HSE12s run on tetragonal Ti3MnRh2 in P4/mmm finished: N(E) within ~0.4 eV of EF = 0.493 states/eV per atom
r²SCAN run on tetragonal FePt2Zn in P4/mmm finished: N(E) within ~0.2 eV of EF = 0.396 states/eV per atom, ⟨vF⟩ = 6.328 10⁵ m/s, DOS spin polarization near EF = -42.43 %, arithmetic mean of the Voigt and Reuss shear moduli = 81.14 GPa, Hill-averaged Young's modulus = 215.0 GPa, C11 = 344.8 GPa
PBEsol run on tetragonal Ta5Nb4Pd in P4/mmm finished: C33 = 280.8 GPa, C44 = 46.65 GPa, Poisson's ratio (Hill) = 0.376, longitudinal wave velocity of the polycrystalline aggregate = 4.532 km/s, transverse acoustic velocity vT in polycrystalline form = 2.020 km/s, Debye temperature (elastic) = 262.3 K
LDA run on hexagonal Sc4GaC2Bi(11-20) surface in P-6m2, thickness t = 6.7 Å (remark: doubtful: it includes the strain energy of another functional's geometry) finished: surface energy γ = 1.45 J m⁻²
HSE06 run on Mg4AgCu in I422, (100) surface, 13.0 Å film finished: computed band gap = 0.00 eV
MACE-MPA-0 (machine-learned potential) run on triclinic Hg4SSe2Te in P1, neutral mercury vacancy (next to 1 S, 1 Se and 2 Te), supercell size: 32 atoms, reference: pure elements finished: formation energy = 0.83 eV
HSE06 run on rhombohedral LaAuO(11-20) surface in R-3m, thickness t = 8.1 Å finished: EA = 2.57 eV
r²SCAN run on NiPtBi2 in P-3m1, (11-20) surface, 4.3 Å film finished: nearest-neighbor distance averaged over all atoms = 2.599 Å, z_max − z_min of the slab's atomic positions = 2.632 Å, separation of the closest pair of atoms = 2.577 Å